Simulation summary

| crystal | space group | system | functional | remark | result |
|---|---|---|---|---|---|
| LaPtGaN | P4/nmm | neutral antisite gallium on the lanthanum sublattice (Ga_La), 32-atom cell | OFR2 | - | DOS within ~0.4 eV of EF 0.328 states/eV per atom |
| Sc2Pt4AlGe | Amm2 | - | SOGGA | - | DOS within ~0.4 eV of EF 0.304 states/eV per atom |
| ordered In0.5Al0.5P0.5Sb0.5 | R3m | neutral phosphorus vacancy (V_P) (next to 3 Al and 1 In), 32-atom cell, from the pure elements | HSE06 | doubtful | formation energy E_f 2.66 eV |
| CaRh2Ge2 | P4/nmm | (100) surface plane, 8.4 Å film | HSE06 | - | DOS within ~0.2 eV of EF 0.280 states/eV per atom |